First-principles data

fcc copper (uniaxial strain ∥ [110]: +1%) was studied in HISS, where its electronic density of states near the Fermi level (within about 0.2 eV) equals 0.209 states/eV per atom and its Fermi velocity averaged over the Fermi surface equals 15.54 10⁵ m/s.
Within DFT-HSE06, La2Se3 (space group R-3c) is found to have a calculated lowest direct bandgap of 3.240 eV. In experiments on La2Se3 (I-43d), the band gap is 2.3 eV.